DFT results

Task: estimate the PBEsol result for Nb<sub>2</sub>CAl MAX phase.
Answer: formation energy from the elements -0.60 eV/atom

Task: estimate the PBE result for Co2 Ge1 V1 (Fm-3m) (remark: without LO-TO splitting).
Answer: top zone-centre optical mode 233 cm-1

Q: What does r2SCAN give for Al1 As1 Ga1 Sb1 (R3m)?
A: The effective mass of electrons is 0.10 m₀.

Task: estimate the PET-OMAD-S (machine-learned potential) result for Ga1 S8 W4 (F-43m) (+1.5% biaxial strain in the (001) plane, other dimensions held).
Answer: ΔE vs. the undeformed cell 5.700 meV/atom and mean in-plane stress σ<sub>∥</sub> (positive = tensile) 3.368 GPa